Simulation summary

At the r²SCAN+rVV10 level, a shorted capacitor of polar (Pca21) Hf0.5Zr0.5O2 (001) between Si-ended CoSi2(001) electrodes (8 cation planes thick, ordered alloy, fluorite-type CoSi2 strained to fit the film, abrupt single-domain model, polarization counted from cubic fluorite, with 1/2 O removed for each outermost cation at its top interface, polarized away from the top interface, at the interface that the polarization points toward) (remark: not checked against measurements; the electrode is strained by up to 5.1%) shows a surface density of contacts between the film's O and the electrode's Si of 7.6 per nm², a min. contact length (film O to electrode Si) of 1.73 Å, an average O–Si contact length (O in the film, Si in the electrode) of 1.73 Å, a surface density of contacts between the film's Hf and the electrode's Si of 15.1 per nm², a min. contact length (film Hf to electrode Si) of 2.83 Å and an average Hf–Si contact length (Hf in the film, Si in the electrode) of 2.97 Å.